Calculated properties

We ran DFT (r2SCAN) on an O atom (bonded to 1 In and 2 Ga; 2.61 Å from the defect) at interstitial H (charge -1; as H on metal; nearest metals Ga at 1.6 Å, Ga at 2.2 Å, Ga at 2.6 Å, In at 2.8 Å and Ga at 3.1 Å) in amorphous oxide of In and Ga in the atomic ratio 1:2 (remark: such values missed their lab check; a learned potential made the glass; usually not the lowest form at this charge; the sign means little, as η is near 1) and found that its ¹⁷O QCC (C_Q) is 4.49 MHz and its electric field gradient asymmetry parameter is 0.97.
We ran HSE06 on r²SCAN+rVV10 geometries on gadolinium-doped HfO₂ in the polar Pca2_1 phase, Gd on 6.25% of cation sites with compensating V_O on 1.56% of O sites (film constrained in plane to the (111) net of the polar phase, biaxially strained by -3%, own lowest-energy orientation, alloy modeled by one Hf₃₀Gd₂O₆₃ SQS) (remark: not checked against measurements; 4f levels left out) and found that its highest occupied energy level vs. that of the ferroelectric Pca2_1 film, aligned on the anions is 0.01 eV and its CBM relative to the polar Pca21 film's CBM, anion-aligned is 0.68 eV.
When a nearest-neighbor Ti_Al–Y_Al pair in aluminium nitride (charge -1, spin 1, about Cs symmetry, nucleus: Al with 4 N at 1.89 to 1.92 Å, 2.85 Å from the atom with the most spin) is calculated with DD-PBE0 on HSE06 geometries, the quadrupole coupling constant C_Q(²⁷Al) is -1.57 MHz and the site spin magnetisation (Voronoi-cell integration) is 0.033 electrons.
When an In atom (bonded to 5 O and 1 H; to 6 O without the defect; 1.91 Å from the defect) at an O vacancy with one H 3.6 Å away (charge -1; as H on metal; the missing O was bonded to 2 In and 1 Zn; the metals nearest to the vacant site are In at 1.6 Å, In at 2.1 Å, In at 2.2 Å, Zn at 2.6 Å and Zn at 3.1 Å) in amorphous 3:1:1 indium-gallium-zinc oxide is calculated with HSE06 on r²SCAN geometries (remark: such values missed their lab check, which had only other elements; a learned potential made the glass; it may ionize in a larger cell; metals trap two of the electrons, and in HSE06 such forms are almost never as stable as charge +1), the ¹¹⁵In quadrupolar coupling constant C_Q is 299 MHz.
We ran DFT (r2SCAN) on an In atom (bonded to 5 O; to 6 O without the defect; 2.85 Å from the defect) at interstitial H (charge -1; as a hydroxyl; nearest metals In at 2.4 Å, Ga at 2.5 Å, In at 2.8 Å, In at 2.8 Å and In at 3.2 Å) in amorphous 2:1:1 indium-gallium-zinc oxide (remark: such values missed their lab check, which had only other elements; a learned potential made the glass; it may ionize in a larger cell; metals trap two of the electrons, and in HSE06 such forms are almost never as stable as charge +1; includes a lasting rearrangement of the glass) and found that its ¹¹⁵In quadrupolar coupling constant C_Q is -266 MHz and its electric field gradient asymmetry parameter is 0.87.
When the etch step (*Ge)(*GeH)2Ge• + SF4(g) → (*Ge)(*GeH)2GeF + SF3(g) (the dangling bond taking F from SF4) on H-terminated Ge(110) (one H per surface Ge atom) (simulation cell of 1.36 nm²) is calculated with r²SCAN+rVV10 (remark: a structure isn't fully relaxed), the product Ge-F bond length (new bond) is 1.78 Å.
We ran r²SCAN on r²SCAN+rVV10 geometries on a surface O atom (bonded to Si, and to Ga of the adsorbate; 0.3 Å below the adsorbate-free surface's top heavy atom) beside the adsorbed product of the step O-Ga(NMe2)2* + H → O-Ga(NMe2)* + HNMe2 (earlier: Ga(NMe2)3 monomer binds at O-H and loses NMe2 as HNMe2) on (101) surface of α-cristobalite SiO₂ with a single-silanol density of 4.9 nm⁻² (coverage = 0.61/nm2) (remark: the product may have lower forms) and found that its Bader charge on O in the ground state is -1.48 e and its Q_Bader of O (final state, incl. core-hole charge) is -0.85 e.
We ran transition-state theory on PBEsol on Pb/Ru(101̄0) (single adatom) (remark: the same calculation in r2SCAN+rVV10 missed its lab check on barriers) and found that its hopping rate per path in the second easiest direction at 25 °C is 6.6e-06 s⁻¹, its hopping rate per path in the second easiest direction at 100 °C is 0.020 s⁻¹, its hopping rate per path in the second easiest direction at 250 °C is 180 s⁻¹ and its hopping rate per path in the second easiest direction at 400 °C is 28000 s⁻¹.
We ran DFT (r2SCAN) on a vacancy of O next to interstitial H in monoclinic HfO2 (P21/c) (on the O site with 3 Hf neighbours at a mean 2.08 Å, net spin 0 μB at charge +1 and 1 μB at charge 0) (remark: one charge is never the lowest (negative U)) and found that its mass-weighted lattice relaxation ΔQ between the +1 and 0 charge states is 2.21 amu^½ Å and its largest shift in atomic position between the relaxed +1 and 0 charge states is 0.13 Å.
We ran CCSD(T)//ωB97X-D3(BJ) on SiH₃Br + AlH₃ → SiH₄ + AlH₂Br (gas-phase ligand exchange) (remark: not checked against measurements) and found that its Δ_rH(298 K) is -80.2 kJ mol⁻¹.
We ran RPBE//rev-vdW-DF2 on SiH₂Cl₂(ads) → SiHCl₂(ads) + H(ads) on Mo₃Si(110) (Si termination, F precoverage 14.8 nm⁻²) (in-plane cell area 1.35 nm²) (remark: the surface itself rearranges; the layer rearranges into a lower form than its reference; it may split as it lands; the layer has a lower arrangement that the search missed; counts from the reactant's rearranged layer; may include a further rebuilding of the surface; the reactant is unbound in this method, so this means little) and found that its activation energy (E_a) relative to the adsorbed reactant state is 2.41 eV.
We ran rev-vdW-DF2 on the elementary step *MoOCl → *MoO + *Cl on tetragonal-phase MoSi₂(110) with mixed Mo/Si termination (remark: this method puts whole depositions too far uphill) and found that its reaction energy at infinite separation of the adsorbed species is 1.26 eV.